Calculated properties

[TM] Nb4InC2P (P-6m2, No. 187), (11-20) facet, t_film = 8.0 Å: density of states within about 0.2 eV of the Fermi energy = 0.667 states/eV per atom
[DFT (r2SCAN)] TaRh2 (I41/amd, No. 141), (101) facet, t_film = 7.6 Å: density of states within about 0.2 eV of the Fermi energy = 0.693 states/eV per atom